Simulation summary

Within BEEF-vdW, the neutral Va<sub>Si</sub> defect (site 6 of 6) in SnSi<sub>6</sub> [C2/m] (Sn-rich limit, 42-atom supercell) (remark: doubtful: it includes the strain energy of another functional's geometry) is found to have a formation energy of 1.79 eV.

The neutral H<sub>i</sub> defect in Zr<sub>2</sub>TiC<sub>3</sub> [I4/mmm] (30 atoms per supercell, pure elements as reference) was studied in MACE-MPA-0 (machine-learned potential), where its formation energy equals 0.35 eV.

The neutral Va<sub>Ni</sub> defect (next to 8 Mn and 4 Ni) in Mn<sub>5</sub>PtNi<sub>6</sub> [Pmmm] (24 atoms per supercell, pure elements as reference) was studied in r2SCAN (remark: doubtful: it relaxed to a cell whose proportions differ from the given one's by over 8%), where its formation energy equals 1.84 eV.

Within PBEsol, the neutral Va<sub>Ag</sub> defect (next to 3 S and 1 Se) in Ag<sub>2</sub>TeS<sub>2</sub>Se [Cc] (48 atoms per supercell, pure elements as reference) is found to have a formation energy of 0.72 eV.

Within r2SCAN, the neutral Te<sub>Se</sub> defect in Y<sub>8</sub>BiTe<sub>4</sub>Se<sub>3</sub> [R-3m] (32 atoms per supercell, pure elements as reference) is found to have a formation energy of 0.95 eV.

Within LDA, the neutral Va<sub>S</sub> defect in W<sub>2</sub>SSe<sub>3</sub> [Pmm2] (24 atoms per supercell, pure elements as reference) (remark: doubtful: it includes the strain energy of another functional's geometry) is found to have a formation energy of 3.82 eV.

Within rVV10, the neutral Va<sub>Se</sub> defect (site 3 of 3) in Hf<sub>2</sub>Zr<sub>2</sub>S<sub>5</sub>Se<sub>3</sub> [Pm] (24 atoms per supercell, pure elements as reference) is found to have a formation energy of 3.30 eV.

The neutral Al<sub>Cu</sub> defect in Sc<sub>3</sub>Cu<sub>2</sub>Al [P4/mmm] (24 atoms per supercell, pure elements as reference) was studied in r2SCAN, where its formation energy equals -0.27 eV.

The neutral O<sub>i</sub> defect in VTiTaC<sub>3</sub> [P3m1] (24 atoms per supercell, pure elements as reference) was studied in PBEsol, where its formation energy equals 2.65 eV.

Within SCAN, the neutral Sr<sub>i</sub> defect in Sr<sub>4</sub>YSe<sub>5</sub> [I4/m] (30 atoms per supercell, pure elements as reference) (remark: doubtful: it includes the strain energy of another functional's geometry) is found to have a formation energy of 4.92 eV.

A neutral Zn vacancy in V4ZnC2S [P-6m2] (32-atom cell, from the pure elements) was studied in LDA (remark: doubtful: it includes the strain energy of another functional's geometry), where its formation energy equals 2.41 eV.

The neutral F<sub>i</sub> defect in K<sub>3</sub>ZnF<sub>6</sub> [I4/m] (30 atoms per supercell, pure elements as reference) was studied in vdW-DF3-opt1 (remark: doubtful: it includes the strain energy of another functional's geometry), where its formation energy equals 0.20 eV.

The neutral Va<sub>Ta</sub> defect (site 2 of 2) in TaWMoP<sub>3</sub> [Pmm2] (48 atoms per supercell, pure elements as reference) was studied in SevenNet-l3i5 (machine-learned potential), where its formation energy equals 2.22 eV.

Within vdW-DF3-opt1, a neutral As vacancy (next to 2 B) in In2B2PAs3 [Cm] (32-atom cell, from the pure elements) (remark: doubtful: it includes the strain energy of another functional's geometry) is found to have a formation energy of 0.79 eV.

The neutral Sn<sub>Ge</sub> defect (site 5 of 5) in SnGe<sub>11</sub> [C222] (Sn-rich limit, 24-atom supercell) was studied in r2SCAN, where its formation energy equals 0.30 eV.

The neutral Va<sub>Te</sub> defect (site 2 of 4) in Sn<sub>2</sub>Ge<sub>3</sub>SeTe<sub>4</sub> [Cm] (30 atoms per supercell, pure elements as reference) was studied in rVV10, where its formation energy equals 2.39 eV.